Computed values

Calculations on Sn₂GeC₅ (P3m1) with r2SCAN-L yield a ΔH_f of 1.09 eV/atom.
Calculations on IrNi₂InB (P4/mmm) with hybrid DFT (HSE06) yield a ΔH_f of -0.28 eV/atom.